PBE run on HfZrTiSe6, sheet finished: IP = 5.40 eV
SCAN run on ordered Ga0.5Al0.5N (11-20) (P3m1, no. 156), 9.4 Å film finished: IP = 6.06 eV
PBE run on ordered Ga0.75Al0.25Sb (010) (Cm, no. 8), 10.8 Å film finished: IP = 4.57 eV
HSE06 run on Ga4TeSeS2, neutral Te-on-Se antisite in a sheet, 32-atom cell (remark: doubtful) finished: IP = 6.00 eV
PBEsol run on ordered CsCl0.2Br0.8 (100) (I4/m, no. 87), 5.6 Å film finished: IP = 5.46 eV
PBE run on α-cristobalite silicon dioxide (001) (P41212, no. 92), 8.9 Å film finished: IP = 8.10 eV; vs lab value: SiO2 (amorphous): ionisation energy = 9.4 eV
LAK run on TiGe2O6 (001) (C2, no. 5), 17.3 Å film finished: IP = 8.78 eV
LDA run on BiSb3Se2Te4, free-standing 2D crystal finished: IP = 5.27 eV